Calculated properties

When an O atom (of a hydroxyl; neighbours Ga at 1.92 Å (which has 4 O), Zn at 1.96 Å (4 O), Zn at 2.39 Å (5 O); H at 0.974 Å; 0.97 Å from the defect) at interstitial H (charge +1; as a hydroxyl; nearest metals Zn at 2.3 Å, Ga at 2.4 Å, Zn at 2.8 Å, Zn at 2.9 Å and Zn at 3.1 Å) in low-density a-InGaZnO4 (ρ = 5.53 g/cm³) is calculated with HSE06 ΔSCF on r2SCAN geometries (remark: a learned potential made the glass; without the cell's charged background, about 0.2 eV higher per unit of positive charge), the core-level O 1s binding-energy shift (relative to its element's mean in the defect-free film) is 2.10 eV.